Calculated properties

[HSE06 hybrid DFT] YSc2InN4 [I4/mmm], neutral Y vacancy, 32-atom cell: computed widest DOS gap near the Fermi level EF = 0.657 eV, computed highest occupied to lowest unoccupied eigenvalue gap = 0.000 eV, total magnetic moment per cell = 3 Bohr magnetons, highest spin magnetic moment among all atomic sites = 0.360 Bohr magnetons
[HSE06@PBE] Si2N2O [Cmc2_1, #36]: computed widest DOS gap near the Fermi level EF = 6.510 eV, computed highest occupied to lowest unoccupied eigenvalue gap = 6.510 eV
[PBE+D3(BJ)] Al4SbPAs2 [Pm, #6], V_Al^0 (next to 3 As and 1 Sb), calculated in a cell of 32 atoms: computed widest DOS gap near the Fermi level EF = 0.445 eV, computed highest occupied to lowest unoccupied eigenvalue gap = 0.000 eV
[r2SCAN meta-GGA] SC16 AlAs, As_Al^0, calculated in a cell of 32 atoms (remark: doubtful): computed widest DOS gap near the Fermi level EF = 0.758 eV; vs observed: undoped AlAs (F-43m): band gap 2.17 eV (indirect, approximate)
[PW91] CuZn2InSe4 [I-42m], neutral Zn vacancy, 32-atom cell: computed widest DOS gap near the Fermi level EF = 0.572 eV, computed highest occupied to lowest unoccupied eigenvalue gap = 0.000 eV
[r2SCAN meta-GGA] wurtzite CdSe [P63mc], neutral Cd vacancy, 36-atom cell (remark: doubtful: the moment doesn't fit the electron count, so bands are partly filled on this k-mesh): computed widest DOS gap near the Fermi level EF = 1.122 eV, computed highest occupied to lowest unoccupied eigenvalue gap = 0.000 eV; vs observed: undoped CdSe (P63mc): band gap 1.7 eV (bulk)
[WC] Y2TaNbO8 [C2, #5], P_O (site 2 of 4), 12.5% P-doped: computed widest DOS gap near the Fermi level EF = 0.615 eV, computed highest occupied to lowest unoccupied eigenvalue gap = 0.000 eV
[r2SCAN meta-GGA] stannite-type Cu2CdSnS4, Mg_Cu, 12.5% Mg-doped: computed widest DOS gap near the Fermi level EF = 0.552 eV, computed highest occupied to lowest unoccupied eigenvalue gap = 0.000 eV; vs observed: undoped Cu2CdSnS4 (I-42m): optical gap 1.37 eV